compound, space group, case, theory, volume [Å³/atom]
B2 CoAl, Pm-3m, +0.75% biaxial strain in the (111) plane, DFT-PBEsol, 11.4